Simulation summary

formula; case; method; remark; distance from the attacked C to the double bond's other C [Å]; distance from the attacked C to the molecule's O [Å]; distance from the molecule's O to the transferred H [Å]; distance from the double bond's other C to the transferred H [Å]
hydrogen-containing amorphous carbon (36 at.% H, cell formula C96H54); reaction C=C + H2O → C(OH)-CH of one molecule with one C=C bond, at one 1.34 Å bond picked as typical, with the attacked C bonded to 1 H and 2 C, and the double bond's other C to 3 C at angles of 117° and 126° to the bond, in the product; r2SCAN+rVV10; the glass is a bond-switching model; 1.52; 1.40; 3.23; 1.09